formula	space group	system	method	remark	result
gaseous TeH(NMe2)	-	name: (dimethylamido)hydridotellurium	binary-encounter-Bethe (BEB) theory on G0W0 levels//ωB97X-D3(BJ)	not checked against measurements	k$_{iz}$ (Maxwellian, T$_{e}$ = 2 eV) 8.7e-16 m³/s; k$_{iz}$ (Maxwellian, T$_{e}$ = 3 eV) 5.3e-15 m³/s; k$_{iz}$ (Maxwellian, T$_{e}$ = 5 eV) 2.7e-14 m³/s; k$_{iz}$ (Maxwellian, T$_{e}$ = 10 eV) 1.2e-13 m³/s
amorphous In-Zn-O with In:Zn = 1:3	-	O atom (bonded to 1 In and 3 Zn; 3.25 Å from the defect) at an O vacancy with one H 3.4 Å away (charge -1; as H on metal; the missing O was bonded to 4 Zn; the metals nearest to the vacant site are In at 1.8 Å, Zn at 1.9 Å, Zn at 1.9 Å, Zn at 2.7 Å and Zn at 3.1 Å)	r²SCAN	such values missed their lab check; a learned potential made the glass; it may ionize in a larger cell; metals trap two of the electrons, and in HSE06 such forms are almost never as stable as charge +1	¹⁷O quadrupole coupling constant (C_Q) -1.96 MHz; η (EFG) 0.81
cubic hafnium carbide HfC	Fm$\bar{3}$m	interstitial W diffusion	HSE06 on r²SCAN geometries	not checked against measurements; a hybrid on so coarse a k-mesh is unreliable in a metal	migration barrier in all three dimensions 1.75 eV
Ni(PF$_{3}$)$_{4}$_ads → Ni(PF$_{3}$)$_{3}$_ads + PF$_{3}$_ads on the Ni/Si-terminated (111) face of NiSi (areal density of preadsorbed Si = 13.0 nm⁻²)	-	1.54 nm² cell	harmonic transition-state theory on optB88-vdW//rev-vdW-DF2	the same calculation in rev-vdW-DF2 missed its lab check on clean surfaces' barriers; the surface itself rearranges; the search may have missed a lower arrangement of the layer	log10 of the reactive sticking coefficient at 300 °C -3.7
corundum (Al$_{2}$O$_{3}$)	-	($\mathrm{Ca_{Al}}$–$\mathrm{Ge_{Al}}$) defect complex, charge -1, spin 1/2, about C3 symmetry, nucleus: Ca with 6 O at 2.07 to 2.29 Å, part of the defect, 2.88 Å from the atom with the most spin	DD-PBE0 on HSE06 geometries	this charge is never the stable one	quadrupole coupling constant e²qQ/h of ⁴³Ca -5.17 MHz; net spin within the atom's Voronoi cell -0.001 electrons
substitutional Co on the Ni site at the Σ5(210)[001] symmetric tilt grain boundary of CsCl-type NiAl	-	2.73 solute atoms per nm²	GGA-PBEsol	the solute's site lies off the boundary plane; the functionals differ on the solute's moment	cobalt solute magnetic moment 0.00 μ_B
α-quartz SiO2	P3221	F on O's site next to Hf on Si's site, net spin 0 μB at charge +1 and 1 μB at charge 0, in a metastable form at charge +1	HISS	it has rearranged away from the named sites; one charge is never the lowest (negative U); the carrier changes its orbital on the way; one vibration describes it poorly; other motions may carry the capture; such barriers missed their lab check, and real ones can be far lower	Marcus-theory energy barrier to electron capture, initial charge +1 0.02 eV
cubic zirconium carbide ZrC	Fm$\bar{3}$m	vacancy-mediated Mn diffusion, on Zr's site, paired with a vacancy of Zr	r²SCAN	-	QTAIM charge of Mn in the ground-state configuration 1.22 e; Mn magnetic moment in the lowest-energy configuration 2.78 μ_B; ΔV$_{rel}$ (ground state) -4.0 Å3; nearest manganese-carbon separation in the lowest-energy state 2.06 angstrom
aqueous species Cu(C$_{3}$H$_{4}$N$_{2}$)$_{2}$(OH)(H$_{2}$O)$_{2}$⁺	-	square pyramidal, doublet, ligand bound by 2 ring N, protonated at ring N ×2; ligand, in any protonation state: imidazole	ωB97M-V/SMD//B3LYP-D4 with 12 explicit outer waters	-	intrinsic atomic orbital charge summed over the explicit outer waters 0.05 e
indium phosphide InP	-	$\mathrm{Pd_{In}}$ center, in its lowest form at each charge	r²SCAN	the spin is unsure	charge-state transition level (0/-1) referenced to the VBM 0.59 eV; pressure dependence of the (0/-1) level above E$_{V}$, d(E$_{T}$ − E$_{V}$)/dP -3 meV/GPa; pressure coefficient of E$_{C}$ − ε(0/-1) 88 meV/GPa
otherwise H-terminated Ge(001)-(2×1)	-	reaction SiHCl3(g) → SiHCl2* + Cl* (dissociative adsorption; SiHCl2 goes to the Ge atom and Cl to the Sn atom) at the two atoms of one dimer (bare Ge and bare Sn), 2.56 nm² cell	transition-state theory on HSE06-D3(BJ)//r²SCAN+rVV10 with a ωB97M-V cluster correction	r2SCAN+rVV10 missed its lab check on barriers	log₁₀ of the rate of crossing the barrier from the gas, per free site, in s⁻¹, at p = 1 Torr and T = 300 °C -1.0; log₁₀ of the rate of crossing the barrier from the gas, per free site, in s⁻¹, at p = 1 Torr and T = 400 °C -0.7; log₁₀ of the rate of crossing the barrier from the gas, per free site, in s⁻¹, at p = 1 Torr and T = 500 °C -0.5; log10 k (s⁻¹) for barrier crossing from the adsorbed state, 300 °C 5.2; log10 k (s⁻¹) for barrier crossing from the adsorbed state, 400 °C 6.1; log10 k (s⁻¹) for barrier crossing from the adsorbed state, 500 °C 6.8
Mo diffusion along the (20-21)[1-210] symmetric tilt grain boundary in hcp Ru	-	-	RPBE	the same calculation in r2SCAN missed its lab check	segregation energy from the energetically most favorable site in bulk ruthenium (negative if exothermic) -0.19 eV
clean TiN(100)	-	surface Ti atom (bonded to 5 N and H; 0.1 Å below the adsorbate-free surface's top heavy atom; one of 3 alike) beside the adsorbed product of the step SiH3(NSi2H6) → SiH3* + NSi2H6*, coverage 0.86 per nm²	r²SCAN on r²SCAN+rVV10 geometries	the program warned about the relaxation's electronic state; the product may have lower forms	ground-state Bader charge of Ti 1.80 e; Ti Bader charge (core-hole state, incl. hole charge) 1.43 e; spread of the Ti 2p3/2 initial-state shifts across like atoms (highest minus lowest) 0.08 eV
ZrB2	P6/mmm	dissolved Re, rich limits set by the pure elements or spontaneous vacancies, ignoring other compounds	PBEsol on r²SCAN geometries	the same calculation in r2SCAN missed its lab check; may not be converged with the cell's size; this route is in doubt	activation energy for Zr-vacancy-mediated diffusion at equilibrium under Zr-rich conditions, referenced to the most stable site 11.10 eV; Q (V_Zr mechanism, equilibrium, B-rich, from the most stable site) 7.86 eV
amorphous In-Zn-O with In:Zn = 1:5	-	In atom (bonded to 6 O; 3.60 Å from the defect) at an O vacancy holding one H (charge +1; as H on metal; the missing O was bonded to 4 Zn; nearest metals Zn at 1.9 Å, Zn at 2.0 Å, Zn at 2.0 Å, Zn at 2.6 Å and In at 3.0 Å)	r²SCAN	such values missed their lab check, which had only other elements; a learned potential made the glass	¹¹⁵In nuclear quadrupole coupling constant (C_Q) -101 MHz; η (EFG) 0.87
orthorhombic Si$_{2}$N$_{2}$O	Cmc2$_{1}$	(110) cleavage, sinoite structure, axes c < b < a, cut between atomic planes 1.47 Å apart, with N outermost on both sides	r²SCAN	-	unrelaxed separation energy at an opening displacement of 1.4 Å 4.625 J/m^2; unrelaxed separation energy at an opening displacement of 1.9 Å 5.273 J/m^2; unrelaxed separation energy at an opening displacement of 2.6 Å 5.597 J/m^2; unrelaxed separation energy at an opening displacement of 3.6 Å 5.707 J/m^2; unrelaxed cleavage energy at full separation 5.736 J/m^2
amorphous multicomponent oxide with In, Ga and Zn cations in a mole ratio of 1:1:4	-	O atom (bonded to 4 Zn; 2.49 Å from the defect) at an O vacancy with one H 2.1 Å away (charge -1; as H on metal; the missing O was bonded to 1 Ga and 2 Zn; the metals nearest to the vacant site are Ga at 1.5 Å, Zn at 1.6 Å, Zn at 1.9 Å, Ga at 3.3 Å and Zn at 3.4 Å)	LAK on r²SCAN geometries	such values missed their lab check; a learned potential made the glass; it may ionize in a larger cell; metals trap two of the electrons, and in HSE06 such forms are almost never as stable as charge +1; the sign means little, as η is near 1	¹⁷O quadrupole coupling constant (C_Q) -2.04 MHz
bare (110)-oriented Mo	-	band of the rock of CH3 bonded to Al and Mo (the higher in wavenumber of 2 such; one mode per cell) at the reacting site after the step AlHMe2 → AlMe2* + H*, 1.1 nm² cell	r²SCAN+rVV10	not checked against measurements; the product may have lower forms	integrated IR absorption intensity per cell, polarised along the surface normal 0.5 km/mol
monoclinic ZrO$_{2}$	P2$_{1}$/c	($\mathrm{C_{O}}$–$\mathrm{Ga_{Zr}}$) defect complex, charge +2, spin 1/2, on the O site with 3 Zr at a mean 2.09 Å, about C1 symmetry, nucleus: O with 1 C at 1.34 Å and 2 Zr at 2.10 to 2.40 Å, 1.34 Å from the atom with the most spin	DD-PBE0 on HSE06 geometries	-	isotropic hyperfine interaction with the oxygen-17 nucleus -10.2 MHz; uniaxial hyperfine constant b of the oxygen-17 nucleus (A∥ = a + 2b) -19.1 MHz; ¹⁷O quadrupole coupling constant -7.33 MHz; net spin within the atom's Voronoi cell 0.108 electrons
ordinary Si–O bond in the vicinity of the interface of amorphous La$_{2}$O$_{3}$ on amorphous SiO$_{2}$	-	2.7 Å into the amorphous SiO2 from interface 1, total charge 0, reaction: among the atoms of Si-O + HF, a step that breaks La-F, La-O, La-O, La-O, La-F, O-Si and O-H and forms La-O, La-O, La-O, La-O, La-H, O-H and Si-F	r²SCAN	one path at one site in one model; may include a change elsewhere in the stack; not checked against measurements	initial-state energy, E$_{IS}$, with the lone neutral site and HF in the gas phase as the energy zero -1.49 eV; energy of the reaction-path end point relative to the neutral site and HF at infinite separation -0.94 eV
(10$\bar{1}$0) face of AlN whose topmost Al atoms each carry one OH and whose topmost N atoms each carry one H	-	band of the antisymmetric Al-N stretch of NH bonded to three Al (one mode per cell) at the reacting site after the step O-H* + HfCl4 → O-HfCl3* + HCl, 0.9 nm² cell	HSE06-D3(BJ)	not checked against measurements; this method's intensities are noisy here, and weak ones by twofold or more; the product may have lower forms	integrated IR absorption intensity per cell, polarised along the surface normal 0.1 km/mol
amorphous multicomponent oxide with In, Ga and Zn cations in a mole ratio of 5:1:6	-	In atom (neighbours O at 2.10, 2.13, 2.17, 2.20 and 2.22 Å; nearest metal Zn at 2.99 Å; 2.16 Å from the defect) at an O vacancy with one H 2.7 Å away (charge 0; as H on metal; the missing O was bonded to 1 In and 3 Zn; the metals nearest to the vacant site are Zn at 1.9 Å, Zn at 2.0 Å, In at 2.2 Å, Zn at 2.2 Å and Zn at 3.1 Å)	r²SCAN	a learned potential made the glass; it may ionize in a larger cell; this form is never the stable one in HSE06	s contribution to the local spin moment in the PAW sphere 0.005 electrons; α minus β p-electron population in the atom's PAW sphere 0.003 electrons; d-orbital spin population in the atom's PAW sphere 0.002 electrons
rs-ZnO with 8.33 cation% Na and 8.33 cation% Y	-	stress-free, one quasi-random Zn40Na4Y4O48 cell	r²SCAN+rVV10	the same calculation in HSE06 missed its lab check	theoretical band gap (counting any defect levels) 1.9 eV
amorphous InGaZnO4 of low density (4.75 g/cm³)	-	In atom (neighbours O at 2.07, 2.14 and 2.14 Å; nearest metal In at 3.11 Å; 2.99 Å from the defect) with the most spin in its sphere at an O vacancy holding one H (charge 0; as H on metal; the missing O was bonded to 2 In and 1 Ga; nearest metals Ga at 1.8 Å, In at 2.3 Å, Zn at 2.9 Å, In at 3.0 Å and Ga at 3.1 Å)	LAK on r²SCAN geometries	not checked against measurements; a learned potential made the glass; the isotropic part lacks core polarization; this form is never the stable one in HSE06	a$_{iso}$(¹¹⁵In) 7345 MHz; smallest-magnitude principal value of the ¹¹⁵In hyperfine tensor 7251 MHz; intermediate-magnitude principal value of the ¹¹⁵In hyperfine tensor 7263 MHz; A$_{max}$(¹¹⁵In) (hyperfine principal value of largest magnitude) 7522 MHz
CoSi	P213	free-standing 0.76 nm thick (111) film, 12 atomic layers, unlike faces with the top one Co-terminated and cut 0.71 Å above the next Si layer, with 3 N atoms/nm² adsorbed in an ordered layer on the top face, 300 K, current along [1-21]	r²SCAN	not checked against measurements; magnetic here, unlike the bulk, perhaps spuriously; functionals differ widely on its moments	conductance per unit width in the ballistic limit 2.18 G₀/nm; conductance per unit cross-section in the ballistic limit 0.223 ×10¹⁵ S/m²; bulk-normalized ballistic conductance per area 3.35; conductivity ratio σ/σ$_{bulk}$ assuming equal, constant relaxation times 4.12; G↑/(G↑ + G↓) in the ballistic limit (↑ = majority spin) 73 %; ballistic conductance normalized to the clean-film value in the same crystallographic direction 1.23
BN	F-43m	interstitial Mn	r²SCAN	a lower state may be missing	no. of unpaired electrons for defect charge +2 1; no. of unpaired electrons for defect charge +1 0.0; no. of unpaired electrons for defect charge 0 1; no. of unpaired electrons for defect charge -1 0.0; Mn site-projected magnetic moment inside the PAW augmentation sphere, defect charge +2 0.74 μ_B; Mn site-projected magnetic moment inside the PAW augmentation sphere, defect charge 0 0.68 μ_B
amorphous In-Zn oxide (In:Zn = 1:1)	-	O atom (bonded to 3 In and 1 Zn; 3.16 Å from the defect) at an O vacancy holding one H (charge +1; as H on metal; the missing O was bonded to 3 In; nearest metals In at 1.9 Å, In at 2.3 Å, In at 2.6 Å, Zn at 3.3 Å and Zn at 3.3 Å)	HSE06 on r²SCAN geometries	such values missed their lab check; a learned potential made the glass; includes a lasting rearrangement of the glass	¹⁷O quadrupole coupling constant (C_Q) 2.86 MHz
substitutional Ga on an Hf site near the amorphous HfO$_{2}$/amorphous In$_{3}$GaZn$_{2}$O$_{8}$ interface	-	1.4 Å into the amorphous HfO2 from interface 1, at a site bonded to 6 O	HSE06	one site in one model; this method missed its lab check	a$_{iso}$ (17O, atom with the most spin, q = 0) -49.8 MHz
Ta adatom on Al-precovered (6.5 per nm²), Al-terminated Al$_{3}$Ta(110)	-	1.4 nm² cell	optB88-vdW//rev-vdW-DF2	the same calculation in rev-vdW-DF2 missed its lab check on clean surfaces; an adsorbed state may be short-lived	formation energy, Ta(s) reference 1.58 eV; adsorption energy penalty vs. the clean surface (positive = weaker binding) -0.56 eV
aqueous Si-N bond scission in Si(NH₂)₃-NHSi(OH)₃ (a cluster representing silicon nitride) by HF in the presence of H₃O⁺	-	reactants plus 3 explicit H2O, preformed etchant complex conc. 1 M, associative mechanism	ωB97M-V/SMD//B3LYP-D4	this method missed its lab check; probably overstates the barrier, as another protonated group would leave first; ωB97M-V's Si-N barriers are far below those from measured etch rates	largest free energy barrier at 25 °C measured from the reactants or any preceding minimum 56.8 kJ/mol; base-10 logarithm of the per-bond Eyring rate in s⁻¹ at 25 °C and a pre-associated etchant concentration of 1 mol L⁻¹ 2.9
cubic SiC	F$\bar{4}$3m	in shear on (001) along [110], other stresses relaxed	GGA-PBEsol	-	shear stress (true) at 21% applied shear strain 42.9 GPa; shear stress (true) at 24.5% applied shear strain 46.7 GPa; shear stress (true) at 28% applied shear strain 49.3 GPa; shear stress (true) at 29.8% applied shear strain 49.4 GPa; shear stress (true) at 30.6% applied shear strain 48.9 GPa; shear stress (true) at 31.5% applied shear strain 47.3 GPa
cubic Cu	Fm$\bar{3}$m	gold impurity atom on the (111) facet, unreconstructed, with the A step (close-packed, with a square microfacet), on the vicinal (557) surface with terraces 12.4 Å wide, one Au per 7.6 Å of step, with Au in place of a top-layer Cu atom at the step's foot	GGA-PBEsol	-	height h above the ideal (unrelaxed) step edge -1.84 angstrom; lateral distance from the unrelaxed step edge (positive towards the lower terrace) 1.55 angstrom; shortest Au-Cu interatomic distance 2.53 angstrom